Calculated properties

r2SCAN gives CuScS2 (I-42d) (applied [001]–[110] shear of +3.38%) a lowest optical phonon at the zone centre (negative if imaginary) of 65.74 cm⁻¹, a mean electronic relative permittivity of 7.568 and a long-wavelength refractive index (mean over directions) of 2.751.

r2SCAN predicts that MgSnF6 (R-3) has a lowest optical phonon at the zone centre (negative if imaginary) of 111.2 cm⁻¹, a mean electronic relative permittivity of 2.021, a long-wavelength refractive index (mean over directions) of 1.422 and a birefringence (extraordinary less ordinary index) of 0.003.

r2SCAN gives KCaI2Br (P1) (+1% biaxial strain in the (001) plane) a lowest optical phonon at the zone centre (negative if imaginary) of 33.16 cm⁻¹, a mean electronic relative permittivity of 2.877 and a long-wavelength refractive index (mean over directions) of 1.696.

MACE-MPA-0 (machine-learned potential) predicts that Sc6O (P-31m) (pressurized to 0.5 GPa) has a lowest optical phonon at the zone centre (negative if imaginary) of 144.7 cm⁻¹.

r2SCAN predicts that Cu3SeF2 (Immm) (on the lattice of Ag3SeF2) has a lowest optical phonon at the zone centre (negative if imaginary) of -59.77 cm⁻¹.

MACE-MPA-0 (machine-learned potential) gives CoNiPd (Imm2) a lowest optical phonon at the zone centre (negative if imaginary) of 137.2 cm⁻¹.

PET-OMat-S (machine-learned potential) predicts that IrRh7 (Fm-3m) has a lowest optical phonon at the zone centre (negative if imaginary) of 113.7 cm⁻¹.

HSE06 predicts that SrPdZn3 (I4mm) has a lowest optical phonon at the zone centre (negative if imaginary) of 72.19 cm⁻¹.